Simulation summary

Compound & Symmetry & System & Method & Remark & Result & expt. \\
\hline
PtAu$_{4}$ & #87 & (101) surface plane, 3.4 Å film & AM05 & doubtful & mean density of states in a window of roughly ±0.2 eV centred on E$_{F}$ 0.425 states/eV per atom & - \\
MgCdZnSe$_{3}$ & #186 & (10$\bar{1}$0) surface plane, 7.2 Å film & DFT-HSE06 & - & electron affinity 3.7 eV & - \\
Mg5Rh4Pt & P4/mmm & Pd substituting for Pt, 1 in 4 & SOGGA & - & mean density of states in a window of roughly ±0.4 eV centred on E$_{F}$ 0.643 states/eV per atom & - \\
Ca2NiWO6 & P21/c & (010) surface, 11.0 Å film & DFT-PBEsol & - & specific surface energy 1.3 J/m^2 & - \\
SrYMg$_{4}$Pt$_{2}$ & #6 & - & DFT-HSE06 & - & atomic volume 23 Å3/atom & - \\
Mg$_{7}$TiH$_{16}$ & #225 & neutral native titanium interstitial, 24-atom cell & LAK & - & mean density of states in a window of roughly ±0.4 eV centred on E$_{F}$ 0.115 states/eV per atom; net spin magnetic moment per cell 1.996 Bohr magnetons; largest on-site spin moment 0.851 Bohr magnetons & - \\
K$_{2}$SO$_{3}$ & #164 & substitutional radium impurity at the potassium site (site 3 of 3), 1 in 12 & DFT-r2SCAN & - & net spin magnetic moment per cell 1 Bohr magnetons; largest on-site spin moment 0.085 Bohr magnetons & - \\
WTiO4 & P21 & (001) surface, 15.2 Å film & HISS+SOC & - & electron affinity 5.7 eV & - \\
In$_{5}$Sn & #155 & neutral missing indium atom (next to 10 In and 2 Sn), 24-atom cell & DFT-PBEsol & doubtful & mean density of states in a window of roughly ±0.4 eV centred on E$_{F}$ 0.538 states/eV per atom & - \\
CoNi3Al3 & Imm2 & (100) surface, 6.6 Å film & DFT-HSE06 & doubtful: the cells may be in different spin or electronic states, so their differences needn't come from the stated change & net spin moment 0.4 μ_B/atom & - \\
chalcopyrite CdSnAs$_{2}$ & - & substitutional rhodium impurity at the tin site, 1 in 8 & DFT-PBEsol & - & substitution energy E$_{sub}$ 1.0 eV & - \\
Y$_{3}$NiZn$_{2}$Al$_{3}$ & #189 & - & DFT-r2SCAN & - & atomic volume 19 Å3/atom & - \\
KO2Cl & Cmcm & P substituting for O, 12.5% P & TASK & - & net spin magnetic moment per cell 1 Bohr magnetons; largest on-site spin moment 0.378 Bohr magnetons & - \\
davemaoite (CaSiO$_{3}$) & #221 & substitutional rhodium impurity at the silicon site, 1 in 8 & DD-RSH-CAM & doubtful & theoretical largest eigenvalue gap in the neighborhood of the Fermi level 3.389 eV & - \\
Cs2Ni3S4 & Fmmm & (110) surface, 10.1 Å film & HISS & - & theoretical band gap E$_{g}$ 0.9 eV & - \\
Ag$_{2}$CdGeS$_{4}$ & #31 & substitutional gallium impurity at the silver site, 1 in 8 & r2SCAN+D3(BJ) & doubtful: it includes the strain energy of another functional's geometry & substitution energy E$_{sub}$ 0.6 eV & - \\
hexagonal Gd2O2S & P-3m1 & (10-11) surface, 8.9 Å film & DFT-PBEsol & - & electron affinity 1.6 eV & - \\
NaAlF4 & Cmcm & (110) surface, 3.5 Å film & PET-MAD-S 1.6 (machine-learned potential) & - & specific surface energy 0.6 J/m^2 & - \\
AgPtAu2Al4 & P21 & - & DFT-r2SCAN & doubtful: the k-mesh, or the interpolation on it, may be too coarse & lattice constant a 5.942 angstrom; b 6.368 angstrom; cell length c 7.106 angstrom & - \\
W$_{2}$S$_{3}$Se & #44 & neutral missing selenium atom, 24-atom cell & r2SCAN+D3(BJ) & - & mean radial displacement of the defect's first coordination shell (positive outward) -0.070 angstrom; maximum host-atom displacement 0.084 angstrom & - \\
MgHf2Ir3 & P4/mmm & (110) surface, 4.4 Å film & DFT-PBEsol & - & mean density of states in a window of roughly ±0.2 eV centred on E$_{F}$ 0.579 states/eV per atom & - \\
BaSrTe$_{2}$ & #166 & - & r2SCAN+D3(BJ) & - & atomic volume 40 Å3/atom & - \\
Sc$_{3}$IrGa$_{5}$ & #189 & (10$\bar{1}$0) surface plane, 5.7 Å film & DFT-HSE06 & - & mean density of states in a window of roughly ±0.2 eV centred on E$_{F}$ 0.751 states/eV per atom & - \\
ScMnRuSi2 & I-4m2 & (100) surface, 7.7 Å film & DFT-HSE06 & - & work function Φ 4.3 eV & - \\
TiPtS$_{2}$Se$_{2}$ & #6 & substitutional antimony impurity at the selenium site (next to 1 Pt and 2 Ti), 1 in 8 & optB88-vdW & doubtful: it includes the strain energy of another functional's geometry & substitution energy E$_{sub}$ 1.1 eV & - \\
Rb$_{2}$KOCl & #63 & (110) surface plane, 11.8 Å film & HSE12s & - & theoretical min. direct gap 1.805 eV & - \\
Au$_{2}$Cu$_{3}$InSn$_{6}$ & #148 & neutral indium-on-gold antisite defect, 24-atom cell, from the pure elements & PET-OMat-S (machine-learned potential) & - & energy of formation 0.6 eV & - \\
IrNiSi$_{4}$ & #166 & - & OFR2 & - & mean density of states in a window of roughly ±0.4 eV centred on E$_{F}$ 0.243 states/eV per atom & - \\
TaO$_{2}$ & #14 & (001) surface plane, 5.1 Å film & DFT-r2SCAN & - & electron affinity 3.8 eV & - \\
MnPdO$_{4}$ & #14 & substitutional platinum impurity at the palladium site, 1 in 6 & GW (G0W0 from r2SCAN) & - & theoretical largest eigenvalue gap in the neighborhood of the Fermi level 0.864 eV; theoretical ε(lowest unoccupied) − ε(highest occupied) 0.864 eV & - \\
4H-Ge & - & substitutional chromium (site 2 of 2), 1 in 32 & PBEsol+DMFT & - & maximum long-time d-shell magnetic moment in the paramagnetic phase 3.618 Bohr magnetons; maximum instantaneous local moment of a d shell 3.834 Bohr magnetons & - \\
ReO$_{3}$ & #191 & - & MACE-MPA-0 (machine-learned potential) & - & enthalpy of formation -1.5 eV/atom & ReO3 (Pm-3m): formation enthalpy = -146 kcal/mol (large uncertainty, corrected for incomplete combustion, combustion calorimetry) \\